crystal  symmetry  functional  N(E_F) [per eV per atom]
Sc4RuAu3  P4/mmm  r²SCAN  0.56